amorphous SiO2 with 4.1 OH per nm², reaction O-H* + O-ZnMe* → (O)2Zn* + CH4 (later ligand exchange; following O-H* + ZnMe2 → O-ZnMe* + CH4; the grafted Zn is bonded to one O of the surface), 1.45 nm² cell; RPBE//r2SCAN+rVV10 (remark: not checked against measurements; may be largely strain; one patch of a glass that a learned potential made); E$_{rxn}$ to fully separated products -0.23 eV; ΔE$_{rxn}$ (adsorbed products, before desorption) 0.01 eV; desorption energy E$_{des}$ (gaseous product) -0.24 eV
the reaction chain-C6* → 2 CCC* on Si-terminated tetragonal WSi2(112), chain-C6: a chain of bare carbon atoms; r2SCAN+rVV10//rev-vdW-DF2 (remark: not checked against measurements; the surface itself rearranges); Δ$_{r}$E for separately adsorbed species 0.34 eV
CH$_{3}$CH$_{2}$OH* → CH$_{2}$CH$_{2}$OH* + H* on EtCp-precovered Ru(0001) (1.9 EtCp/nm²), cell cross-section 1.59 nm^2; rev-vdW-DF2 (remark: not checked against measurements); Δ$_{r}$E for separately adsorbed species -0.22 eV
reaction Al(acac)(CH3)* → Al(acac)* + CH3* on Al-terminated θ-CuAl2(001) precovered with 10.9 O per nm², 1.46 nm² cell, acac: acetylacetonate; r2SCAN+rVV10//rev-vdW-DF2 (remark: this method puts whole depositions too far uphill; the surface itself rearranges; the layer rearranges into a lower form than its reference; an adsorbed state may be short-lived; the layer has a lower arrangement that the search missed; may include a further rebuilding of the surface); Δ$_{r}$E for separately adsorbed species -0.51 eV
the reaction RhH(PF3)2* → RhH(PF3)* + PF3* on Al/Rh-terminated RhAl(110); rev-vdW-DF2 (remark: this method puts whole depositions too far uphill); Δ$_{r}$E for separately adsorbed species -0.45 eV
(100)-(2×1) Si$_{0.5}$Ge$_{0.5}$ with one H on each dimer atom, etch step H(g) → H (on its neighbour Ge), with the surface's Ge-Ge parted (the first reaction of H• near the Ge-Ge back bond of (*Ge)2GeH2; once the site has reacted with 1 H2), 1.22 nm^2 surface supercell; rev-vdW-DF2//r2SCAN+rVV10 (remark: not checked against measurements; one random arrangement of the alloy); ΔE$_{rxn}$ (separated reactants → product) -1.02 eV
the reaction MoCp(CO)2(NO)* → Mo(CO)2(NO)* + (Cp)* on Mo(321); RPBE//rev-vdW-DF2 (remark: this method puts whole depositions too far uphill); Δ$_{r}$E for separately adsorbed species -0.84 eV
*Al(CH$_{3}$)F$_{2}$ → *Al(CH$_{3}$)F + *F on the Al/Ir-terminated IrAl(110) facet; rev-vdW-DF2 (remark: this method puts whole depositions too far uphill); Δ$_{r}$E for separately adsorbed species 0.69 eV
a-SiN:H with 20 at.% H (Si$_{44}$N$_{62}$H$_{26}$ model), reaction Si-H + H2S → Si-SH + H2 of one molecule with one Si-H bond, mean value for 3 representative bonds; r2SCAN on r2SCAN+rVV10 geometries (remark: the same calculation in r2SCAN+rVV10 missed its lab check on reaction energies; the glass is a bond-switching model); E(reacted glass) + E(gas-phase by-product) − E(pristine glass) − E(gas-phase reactant) 0.24 eV
surface reaction Al(CH$_{3}$CH(CH$_{2}$)CH$_{3}$)3(ads) + TiF$_{4}$(ads) → Al(CH$_{3}$CH(CH$_{2}$)CH$_{3}$)3F(ads) + TiF$_{3}$(ads) on Al-terminated γ-TiAl(110); r2SCAN+rVV10//rev-vdW-DF2 (remark: this method puts whole depositions too far uphill; the energy of spin polarization is rev-vdW-DF2's; the slab's lower magnetic state isn't used); Δ$_{r}$E for separately adsorbed species 0.44 eV
splitting of adsorbed HN(CH$_{3}$)$_{2}$ into adsorbed N(CH$_{3}$)$_{2}$ and one hydrogen adatom on the silicon-terminated (10-11) plane of hexagonal MoSi$_{2}$; rev-vdW-DF2 (remark: not checked against measurements); Δ$_{r}$E for separately adsorbed species -0.26 eV
elementary step HBr* → Br* + H* on C49-TiSi$_{2}$(021) with Si termination (cell axes a < c < b); r2SCAN+rVV10//rev-vdW-DF2 (remark: not checked against measurements); Δ$_{r}$E for separately adsorbed species -1.96 eV
Cu(100) with 5.9 Cl per nm² on its terrace, etch step *CuCl + *Cl → CuCl2(g) (the Cu is an adatom, and takes Cl from the terrace), 1.01 nm² cell; rev-vdW-DF2//r2SCAN+rVV10 (remark: not checked against measurements; its electronic state is in doubt; the open-shell product is less sure); energy of reaction with the products at infinite separation 2.85 eV; desorption energy of the product molecule 3.16 eV
the reaction HCN* → CH* + N* on Si-terminated ZrSi2(021) (axes c < a < b); RPBE//rev-vdW-DF2 (remark: not checked against measurements); Δ$_{r}$E for separately adsorbed species -1.12 eV
surface reaction CH$_{3}$OH(ads) + Cl(ads) → CH$_{3}$O(ads) + HCl(ads) on W(110); r2SCAN+rVV10//rev-vdW-DF2 (remark: not checked against measurements); Δ$_{r}$E for separately adsorbed species 0.97 eV
a-WO$_{3}$ with 4.1 OH/nm² (W native oxide model), reaction Mo(NtBu)2(NMe2)2 → Mo(NtBu)2(NMe2)* + NMe2* (Mo(NtBu)2(NMe2)2 = bis(tert-butylimido)bis(dimethylamido)molybdenum), simulation cell cross-section 1.46 nm²; r2SCAN+rVV10 (remark: not checked against measurements; one patch of a glass that a learned potential made); reaction energy to the adsorbed products, relative to the separated reactants -1.42 eV